Simulation summary

Q: What does r2SCAN ΔSCF on r2SCAN+rVV10 geometries give for a Pt atom (bonded to 4 C, and to 4 W of the surface) of intact adsorbed Pt(MeCp)Me3 on W(110) (clean surface) (coverage 0.88 per nm²) (remark: not checked against measurements; partly dissociated, with a bond stretched by over 18%; at best metastable, as a reacted form is lower; less sure for a transition metal in a compound)?
A: The core-level Pt 4f7/2 binding-energy shift (relative to Pt bonded to 8 C in gaseous Pt(MeCp)Me3, after adding the adsorbate-free surface's work function) is -1.00 eV, the initial-state part of the Pt 4f7/2 shift (relative to Pt bonded to 8 C in gaseous Pt(MeCp)Me3, after adding the adsorbate-free surface's work function) is 1.67 eV and the final-state (screening) part of the Pt 4f7/2 shift (relative to Pt bonded to 8 C in gaseous Pt(MeCp)Me3, after adding the adsorbate-free surface's work function) is -2.67 eV.